We ran r²SCAN on MgAg2Al2 (C2/m) (biaxial ε_∥ = +1.2%, (001) plane) (remark: doubtful) and found that its energy relative to the unstrained cell is 1.928 meV/atom.